DFT results

We ran DFT (r2SCAN) on tetragonal Ti₈CO₄ in P-4m2 and found that its L* (CIELAB colour) is 82, its a* is 0.00, its colour coordinate b* is 2 and its CIE 1976 a,b chroma is 2.

We ran DFT (r2SCAN) on hexagonal Ca-Y-Pd-Al compound CaYPd₄Al₂ in P-6m2 and found that its L* (CIELAB colour) is 78, its a* is 12, its colour coordinate b* is 17 and its CIE 1976 a,b chroma is 21.

We ran DFT (r2SCAN) on cubic Sc-Co-Pt-Sn compound ScCoPtSn in F-43m and found that its L* (CIELAB colour) is 80, its a* is -4, its colour coordinate b* is 12 and its CIE 1976 a,b chroma is 13.

When hexagonal Sc-Ir-Al compound Sc₂IrAl₃ in P6₃/mmc is calculated with DFT (r2SCAN), the L* (CIELAB colour) is 79, the a* is -2, the colour coordinate b* is 9 and the CIE 1976 a,b chroma is 9.

When orthorhombic LaRu₂SiC in Cmcm is calculated with DFT (r2SCAN), the L* (CIELAB colour) is 75, the a* is 3, the colour coordinate b* is 0.00 and the CIE 1976 a,b chroma is 3.

We ran DFT (r2SCAN) on orthorhombic rhodium copper germanide RhCuGe₂ in Pmc2₁ and found that its L* (CIELAB colour) is 79, its a* is 0.00, its colour coordinate b* is 1 and its CIE 1976 a,b chroma is 1.

We ran DFT (r2SCAN) on orthorhombic La-Zn-Pb compound La₂Zn₅Pb in Cmcm and found that its L* (CIELAB colour) is 79, its a* is 0.00, its colour coordinate b* is 0.00 and its CIE 1976 a,b chroma is 0.00.

When Ti2AlSi2 in P4/mbm is calculated with DFT (r2SCAN), the L* (CIELAB colour) is 78, the a* is -1, the colour coordinate b* is 2 and the CIE 1976 a,b chroma is 3.

When orthorhombic Ba-Ag-Zn compound BaAg₂Zn₅ in Immm is calculated with DFT (r2SCAN), the L* (CIELAB colour) is 89, the a* is 1, the colour coordinate b* is 3 and the CIE 1976 a,b chroma is 3.

When Mg14NiSn in Amm2 is calculated with DFT (r2SCAN), the L* (CIELAB colour) is 93, the a* is 0.00, the colour coordinate b* is -1 and the CIE 1976 a,b chroma is 1.

When monoclinic Cu-Au-Ga compound Cu₃Au₄Ga₂ in C2/m is calculated with DFT (r2SCAN), the L* (CIELAB colour) is 84, the a* is 4, the colour coordinate b* is 9 and the CIE 1976 a,b chroma is 10.

When Hf2Cu3Au in P4mm is calculated with DFT (r2SCAN), the L* (CIELAB colour) is 77, the a* is -1, the colour coordinate b* is 3 and the CIE 1976 a,b chroma is 3.

We ran DFT (r2SCAN) on orthorhombic potassium rhodium protactinium sulfide KRhPaS₃ in Cmcm and found that its L* (CIELAB colour) is 59, its a* is 2, its colour coordinate b* is 2 and its CIE 1976 a,b chroma is 3.

We ran r²SCAN+rVV10 on rhombohedral bismuth telluride Bi₄Te₃ in R-3m and found that its L* (CIELAB colour) is 87, its a* is -2, its colour coordinate b* is -4 and its CIE 1976 a,b chroma is 5.

When rhombohedral silver zirconium selenide AgZr₄Se₈ in R-3m is calculated with r²SCAN+rVV10, the L* (CIELAB colour) is 68, the a* is -3, the colour coordinate b* is 15 and the CIE 1976 a,b chroma is 15.

We ran DFT (r2SCAN) on orthorhombic Ni-Cu-Au-Zn compound NiCuAuZn in Pmmm and found that its L* (CIELAB colour) is 83, its a* is -2, its colour coordinate b* is 0.00 and its CIE 1976 a,b chroma is 2.

When monoclinic calcium rhodium carbide Ca₃RhC₄ in C2/m is calculated with DFT (r2SCAN), the L* (CIELAB colour) is 60, the a* is 6, the colour coordinate b* is -7 and the CIE 1976 a,b chroma is 9.

When Ti2TaC3 in Pnma is calculated with DFT (r2SCAN), the L* (CIELAB colour) is 68, the a* is -2, the colour coordinate b* is -6 and the CIE 1976 a,b chroma is 6.

When orthorhombic lanthanum technetium carbide LaTc₂C₂ in Fddd is calculated with DFT (r2SCAN), the L* (CIELAB colour) is 75, the a* is 5, the colour coordinate b* is 4 and the CIE 1976 a,b chroma is 7.

When trigonal zirconium silver boride ZrAgB in P-3m1 is calculated with DFT (r2SCAN), the L* (CIELAB colour) is 77, the a* is 8, the colour coordinate b* is 6 and the CIE 1976 a,b chroma is 10.

When tetragonal barium tin fluoride Ba₄Sn₂F in I4/mmm is calculated with DFT (r2SCAN), the L* (CIELAB colour) is 65, the a* is 2, the colour coordinate b* is 5 and the CIE 1976 a,b chroma is 5.

We ran DFT (r2SCAN) on ScZrIrAg in F-43m and found that its L* (CIELAB colour) is 71, its a* is -1, its colour coordinate b* is 12 and its CIE 1976 a,b chroma is 12.

We ran DFT (r2SCAN) on rhombohedral Ba-Sc-Pt compound BaSc₂Pt₉ in R-3m and found that its L* (CIELAB colour) is 83, its a* is 2, its colour coordinate b* is 2 and its CIE 1976 a,b chroma is 3.

We ran DFT (r2SCAN) on orthorhombic Sc-Ti-Ni compound Sc₂TiNi₂ in Immm and found that its L* (CIELAB colour) is 78, its a* is 4, its colour coordinate b* is 3 and its CIE 1976 a,b chroma is 5.